Simulation summary

Q: What does HSE give for Cd₂Mg₂AsSe₂I in P1?
A: The enthalpy of mixing ΔH_mix from the I4̄ end members Cd₄AsSe₂I and Mg₄AsSe₂I is -6.309 meV per atom.

Task: estimate the GGA-PBEsol result for Cd₃MgAsSe₂I in P1.
Answer: enthalpy of mixing ΔH_mix from the I4̄ end members Cd₄AsSe₂I and Mg₄AsSe₂I -2.876 meV per atom and mh* (harmonic average over directions) 0.495 mₑ